CaCO₃ in P6₃/mmc, (112̄3) face; r²SCAN (remark: perhaps lowered by a distortion); surface energy 0.52 J/m^2 [experiment: CaCO3 (R-3c): surface energy = 0.23 J/m² (single crystal, 298 K)]
Hf₂Si (hafnium silicide) in I4/mcm, (321) face; r²SCAN; surface energy 2.47 J/m^2
Ni₈Ga₇Ge (nickel gallium germanide) in R3, (011̄2) face, nonmagnetic calculation; r²SCAN; surface energy 1.52 J/m^2
intermetallic Cs₇LiSn₈ in Pa3̄, (210) face; r²SCAN; surface energy 0.22 J/m^2
ScNi₃H (scandium nickel hydride) in P6₃/mmc, (112̄0) face, nonmagnetic calculation; r²SCAN; surface energy 2.00 J/m^2
Ca₂ReO₄ (calcium rhenium oxide) in Pbca, (010) face; r²SCAN (remark: may be polar); surface energy 0.97 J/m^2
Ca2TaWO6 in P21/c, (11-2) surface; r²SCAN; surface energy 1.52 J/m^2
PrNiGe₃ (praseodymium nickel germanide) in Cmmm, (100) face, nonmagnetic calculation; r²SCAN; surface energy 1.22 J/m^2
intermetallic Mn₃Ir in P6₃/mmc, (101̄3) face; r²SCAN; surface energy 1.93 J/m^2
Zr₂TiO₆ (zirconium titanium oxide) in C2/c, (111) face; r²SCAN; surface energy 0.80 J/m^2
intermetallic YNi₂ in P6₃/mmc, (101̄2) face, nonmagnetic calculation; r²SCAN; surface energy 1.46 J/m^2
NaCo9Si4 in I4/mcm, (101) surface; r²SCAN; surface energy 1.98 J/m^2
intermetallic Fe₄Rh₃Pd in P4/mmm, (201) face; r²SCAN; surface energy 1.90 J/m^2
Li6Nb4Mn5H30 in C2/m, (011) surface; r²SCAN; surface energy 0.73 J/m^2
AgMo2AsS3 in Pm, (101) surface; r2SCAN+rVV10 (remark: may be polar); surface energy 1.08 J/m^2
intermetallic Mn₂FeRu in I4/mmm, (110) face; r²SCAN; surface energy 2.32 J/m^2
Ba₂BiInO₆ (barium bismuth indium oxide) in Fm3̄m, (110) face; r²SCAN; surface energy 1.20 J/m^2
intermetallic Mn₂CoGa in P4/mmm, (100) face; r²SCAN; surface energy 1.87 J/m^2
NbTcO4 in I41md, (310) surface; r²SCAN (remark: may be polar); surface energy 1.44 J/m^2
Mo3N20 in I41/amd, (112) surface; r²SCAN; surface energy 0.21 J/m^2
AgCuAl2O4 in P-6m2, (20-21) surface; r²SCAN (remark: may be polar); surface energy 1.30 J/m^2
ZnGa₂S₄ (zinc gallium sulfide) in Imma, (011) face; r²SCAN (remark: may be polar); surface energy 0.80 J/m^2
MgZnTe₂ (magnesium zinc telluride) in Pna2₁, (010) face; r²SCAN; surface energy 0.30 J/m^2
intermetallic V₉TlSn₂ in P3̄c1, (202̄1) face; r²SCAN; surface energy 1.94 J/m^2